Calculated properties

With HSE06, with r2SCAN's spin-orbit correction, we obtain for orthorhombic silver cadmium aluminum telluride (AgCdAlTe3) [No. 21] (wavelength: 355, thickness: 2000, diameter: 50, bias: 3, gap: HSE06, bands: semilocal) a calculated photodiode Eg of 1.41 eV. Calculations on cubic intermetallic Ba2AuBi [No. 225] (wavelength: 850, thickness: 1500, diameter: 30, bias: 3, gap: HSE06, bands: hse06, electron mobility: 150, hole mobility: 110) with HSE06, with r2SCAN's spin-orbit correction (remark: with an input set by hand) yield a calculated photodiode Eg of 0.56 eV. With HSE06, without spin-orbit coupling, we obtain for α-Tb2S3 (wavelength: 950, thickness: 2000, diameter: 20, bias: 3, gap: HSE06, bands: semilocal) (remark: 4f levels left out) a calculated photodiode Eg of 1.15 eV. Calculations on GePSe [Pnna] with HSE06, with r2SCAN's spin-orbit correction yield a calculated photodiode Eg of 1.90 eV. With HSE06, with r2SCAN's spin-orbit correction, we obtain for CdGa4Sb4Se [R3m] a calculated photodiode Eg of 0.59 eV. Calculations on cubic CaPo [No. 225] with HSE06, with r2SCAN's spin-orbit correction yield a calculated photodiode Eg of 1.28 eV. With HSE06, with r2SCAN's spin-orbit correction, we obtain for PbGe3Se4 [Pm] a calculated photodiode Eg of 0.87 eV. With HSE06, without spin-orbit coupling, we obtain for orthorhombic Ca2Si a calculated photodiode Eg of 0.68 eV. With HSE06, with r2SCAN's spin-orbit correction, we obtain for YInO3 [I212121] (wavelength: 213, thickness: 1000, diameter: 30, bias: 2, gap: HSE06, bands: semilocal) a calculated photodiode Eg of 3.65 eV. With HSE06, with r2SCAN's spin-orbit correction, we obtain for triclinic SbPS4 [No. 2] a calculated photodiode Eg of 2.70 eV. Calculations on monoclinic LuYO2(O2) [No. 8] with HSE06, with r2SCAN's spin-orbit correction yield a calculated photodiode Eg of 5.80 eV. With HSE06, with r2SCAN's spin-orbit correction, we obtain for orthorhombic thorium ruthenium phosphide (ThRu2P2) [No. 62] a calculated photodiode Eg of 0.62 eV. Calculations on tetragonal Zr3GeO8 [No. 121] with HSE06, with r2SCAN's spin-orbit correction yield a calculated photodiode Eg of 5.77 eV. With HSE06, with r2SCAN's spin-orbit correction, we obtain for orthorhombic BaTeS3 [No. 62] a calculated photodiode Eg of 2.64 eV. Calculations on Ba4In2Te2Se5 [P4/mbm] with HSE06, with r2SCAN's spin-orbit correction yield a calculated photodiode Eg of 2.51 eV. Calculations on Pb3WO6 [C2/c] with HSE06, with r2SCAN's spin-orbit correction yield a calculated photodiode Eg of 3.32 eV. With HSE06, without spin-orbit coupling, we obtain for orthorhombic zinc vanadium nitride (Zn2VN3) [No. 36] (wavelength: 405, thickness: 400, diameter: 20, bias: 0.8, gap: HSE06, bands: semilocal, electron mobility: 15) (remark: with an input set by hand) a calculated photodiode Eg of 2.35 eV. With HSE06, with r2SCAN's spin-orbit correction, we obtain for ilmenite NaBiO3 [R-3] a calculated photodiode Eg of 2.68 eV. Calculations on monoclinic Zn3TeSe2 [No. 9] with HSE06, with r2SCAN's spin-orbit correction yield a calculated photodiode Eg of 1.97 eV. Calculations on tetragonal YOF [No. 129] with HSE06, with r2SCAN's spin-orbit correction yield a calculated photodiode Eg of 6.64 eV. Calculations on NaLiTe [Pnma] (wavelength: 230, thickness: 2000, diameter: 80, bias: 5, gap: HSE06, bands: semilocal) with HSE06, with r2SCAN's spin-orbit correction yield a calculated photodiode Eg of 3.24 eV. Calculations on CdIn2GeN4 [I-42m] with HSE06, with r2SCAN's spin-orbit correction yield a calculated photodiode Eg of 1.16 eV. Calculations on tetragonal Ba2TeF2 [No. 139] with HSE06, with r2SCAN's spin-orbit correction yield a calculated photodiode Eg of 2.93 eV. With HSE06, without spin-orbit coupling, we obtain for monoclinic aluminum chloride (AlCl3) [No. 12] a calculated photodiode Eg of 6.58 eV.